FeB-type TiSi [Pnma] by DFT-r2SCAN -> bare intraband plasma frequency ħω_p 2.52 eV, lowest volume plasmon energy E_p 18.93 eV, solar absorptance at zero transmittance 45 %, luminous transmittance T_lum for a 10 nm thin film 27 %, hyperbolic bandwidth 0.00 eV, average interband dielectric loss factor ε″ over the 800–2500 nm band 40
AlAuC2Sc4 [P-6m2, No. 187] by DFT-r2SCAN -> bare intraband plasma frequency ħω_p 3.23 eV, unscreened plasma energy (minimum over polarisation directions) 1.06 eV, lowest volume plasmon energy E_p 4.84 eV, width of the transparency window above the plasmon 0.00 eV, solar absorptance at zero transmittance 49 %, luminous transmittance T_lum for a 10 nm thin film 26 %
Cu6ZnO8 [Fm-3m] by DFT-r2SCAN -> bare intraband plasma frequency ħω_p 1.54 eV, solar absorptance at zero transmittance 70 %, luminous transmittance T_lum for a 10 nm thin film 54 %, average interband dielectric loss factor ε″ over the 800–2500 nm band 8.9
Ir3Ru5 [Cmmm, No. 65] by DFT-r2SCAN -> bare intraband plasma frequency ħω_p 9.47 eV, plasmonic FOM (−Re ε/Im ε) at 633 nm 0.51, solar absorptance at zero transmittance 21 %, luminous transmittance T_lum for a 10 nm thin film 8 %, hyperbolic bandwidth 0.00 eV, average interband dielectric loss factor ε″ over the 800–2500 nm band 49
CuPd2Zn3Zr3 [P-62m, No. 189] by DFT-r2SCAN -> bare intraband plasma frequency ħω_p 3.29 eV, unscreened plasma energy (minimum over polarisation directions) 2.22 eV, lowest volume plasmon energy E_p 13.81 eV, plasmonic FOM (−Re ε/Im ε) at 633 nm 0.16, solar absorptance at zero transmittance 40 %, luminous transmittance T_lum for a 10 nm thin film 21 %
ErNiSn [Pnma, No. 62] by DFT-r2SCAN -> bare intraband plasma frequency ħω_p 3.66 eV, unscreened plasma energy (minimum over polarisation directions) 3.28 eV, lowest volume plasmon energy E_p 14.90 eV, solar absorptance at zero transmittance 50 %, luminous transmittance T_lum for a 10 nm thin film 33 %, hyperbolic bandwidth 0.00 eV
Hf5In4Zn [P4/mmm, No. 123] by DFT-r2SCAN -> bare intraband plasma frequency ħω_p 4.45 eV, unscreened plasma energy (minimum over polarisation directions) 2.72 eV, lowest volume plasmon energy E_p 14.03 eV, solar absorptance at zero transmittance 46 %, luminous transmittance T_lum for a 10 nm thin film 27 %, hyperbolic bandwidth 0.00 eV
Ag4MgSrZn2 [R-3m, No. 166] by DFT-r2SCAN -> bare intraband plasma frequency ħω_p 6.61 eV, unscreened plasma energy (minimum over polarisation directions) 4.88 eV, lowest volume plasmon energy E_p 8.12 eV, plasmonic FOM (−Re ε/Im ε) at 633 nm 1.8, solar absorptance at zero transmittance 19 %, luminous transmittance T_lum for a 10 nm thin film 43 %
PdAs [Pnma] by DFT-r2SCAN -> bare intraband plasma frequency ħω_p 5.72 eV, unscreened plasma energy (minimum over polarisation directions) 5.45 eV, lowest volume plasmon energy E_p 17.99 eV, plasmonic FOM (−Re ε/Im ε) at 633 nm 0.69, solar absorptance at zero transmittance 31 %, luminous transmittance T_lum for a 10 nm thin film 27 %
Co5Fe [Cmmm, No. 65] by DFT-r2SCAN -> bare intraband plasma frequency ħω_p 7.69 eV, unscreened plasma energy (minimum over polarisation directions) 7.18 eV, lowest volume plasmon energy E_p 6.69 eV, plasmonic FOM (−Re ε/Im ε) at 633 nm 0.05, solar absorptance at zero transmittance 31 %, luminous transmittance T_lum for a 10 nm thin film 27 %
NbSbSi [P4/nmm, No. 129] by DFT-r2SCAN -> bare intraband plasma frequency ħω_p 2.39 eV, unscreened plasma energy (minimum over polarisation directions) 2.32 eV, lowest volume plasmon energy E_p 19.16 eV, solar absorptance at zero transmittance 52 %, luminous transmittance T_lum for a 10 nm thin film 20 %, hyperbolic bandwidth 0.00 eV
RhSbTe4 [P2/m, No. 10] by r2SCAN+rVV10 -> bare intraband plasma frequency ħω_p 4.13 eV, unscreened plasma energy (minimum over polarisation directions) 3.78 eV, lowest volume plasmon energy E_p 17.78 eV, plasmonic FOM (−Re ε/Im ε) at 633 nm 0.05, solar absorptance at zero transmittance 38 %, luminous transmittance T_lum for a 10 nm thin film 14 %